First-principles data

[HISS] IrRh2Sb (I4/mmm, tetragonal) (remark: doubtful: the k-mesh, or the interpolation on it, may be too coarse): lowest Γ-point phonon frequency excluding acoustic modes (imaginary reported as negative) = -179.6 1/cm
[SevenNet-0 (machine-learned potential)] Ga2Al3As5 (Cm), -0.8% uniaxial strain along [100]: lowest Γ-point phonon frequency excluding acoustic modes (imaginary reported as negative) = 74.66 1/cm
[BEEF-vdW] Ni5Mo (P-62m, hexagonal): lowest Γ-point phonon frequency excluding acoustic modes (imaginary reported as negative) = 139.1 1/cm
[r2SCAN meta-GGA] YBaB2O6 (R-3, rhombohedral): lowest Γ-point phonon frequency excluding acoustic modes (imaginary reported as negative) = 32.38 1/cm
[HISS] Sn2Ir2Cd (P-3m1, trigonal): lowest Γ-point phonon frequency excluding acoustic modes (imaginary reported as negative) = 80.50 1/cm
[DFT (PBEsol)] ordered Mg0.25Zn0.75Te (Pm, monoclinic): lowest Γ-point phonon frequency excluding acoustic modes (imaginary reported as negative) = 37.13 1/cm
[r2SCAN meta-GGA] In4AuNiCa2 (Amm2, orthorhombic): lowest Γ-point phonon frequency excluding acoustic modes (imaginary reported as negative) = 68.83 1/cm
[rVV10] SnSb2Te4 (R-3m, rhombohedral): lowest Γ-point phonon frequency excluding acoustic modes (imaginary reported as negative) = 32.94 1/cm
[DFT-LDA] ordered Al0.8Ga0.2 (I4/m, tetragonal): lowest Γ-point phonon frequency excluding acoustic modes (imaginary reported as negative) = 133.4 1/cm
[r2SCAN meta-GGA] CrAlH6 (R-3): lowest Γ-point phonon frequency excluding acoustic modes (imaginary reported as negative) = 278.8 1/cm
[GFN1-xTB (tight binding)] ordered Sn0.25Si0.75 (Cm, monoclinic): lowest Γ-point phonon frequency excluding acoustic modes (imaginary reported as negative) = 38.38 1/cm
[DFT (PBEsol)] TiYF6 (Fm-3m, cubic): lowest Γ-point phonon frequency excluding acoustic modes (imaginary reported as negative) = 35.83 1/cm